Calculated properties

Calculations on CsNa2BiBr6 in R3 with TASK yield a m_h* (harmonic average over directions) of 3.626 mₑ.